DFT results

GaN (space group P63mc) doped with 1.2×10²¹ cm⁻³ Sb (2.78% of the N sublattice), periodic array of neutral dopants, at the undoped r2SCAN lattice, no spin-orbit coupling by r2SCAN (remark: not checked against measurements) → conduction electron group velocity as a fraction of the undoped band's at the filling level for one electron per dopant atom, corrected for folding by the dopant superlattice 0.98, unfolded CB spectral weight at EF assuming 1 e⁻ per dopant 89 %, proportion of conduction-band wavefunction weight on Sb sites at EF assuming one electron per dopant 1.0 %, site-projected conduction-band weight (replaced atom, before doping, at the level reached with one electron per dopant) 1.8 %
GaAlAs2 (P-4m2) with Si on 6.25% of the Ga sites (6.8×10²⁰ cm⁻³), ordered alloy, periodic array of neutral dopants, at the undoped r2SCAN lattice, no spin-orbit coupling by HSE06 on r2SCAN geometries (remark: not checked against measurements) → band velocity at EF normalised to the undoped value after correction for band folding by the dopant array 0.99, Fermi-surface spectral weight of the unfolded band 90 %, Si contribution to the band at the Fermi level 7.2 %, contribution of the replaced host atom to the band at the Fermi surface before doping 3.0 %
GaSb (space group F-43m) doped with 5.5×10²⁰ cm⁻³ B occupying 3.12% of the Ga sublattice, periodic array of neutral dopants, at the undoped r2SCAN+rVV10 lattice, no spin-orbit coupling by TASK on r2SCAN geometries (remark: not checked against measurements) → conduction electron group velocity as a fraction of the undoped band's at the filling level for one electron per dopant atom, corrected for folding by the dopant superlattice 0.99, unfolded CB spectral weight at EF assuming 1 e⁻ per dopant 86 %, proportion of conduction-band wavefunction weight on B sites at EF assuming one electron per dopant 3.5 %, site-projected conduction-band weight (replaced atom, before doping, at the level reached with one electron per dopant) 1.5 %
R3m phase of InGaZnO4 with lutetium impurities occupying 6.25% of the gallium lattice sites (7.7×10²⁰ per cm³), crystal with Ga and Zn in separate layers, periodic array of neutral dopants, at the undoped r2SCAN lattice, no spin-orbit coupling by r2SCAN (remark: not checked against measurements) → conduction electron group velocity as a fraction of the undoped band's at the filling level for one electron per dopant atom, corrected for folding by the dopant superlattice 0.99, unfolded CB spectral weight at EF assuming 1 e⁻ per dopant 98 %, proportion of conduction-band wavefunction weight on Lu sites at EF assuming one electron per dopant 0.6 %, site-projected conduction-band weight (replaced atom, before doping, at the level reached with one electron per dopant) 1.0 %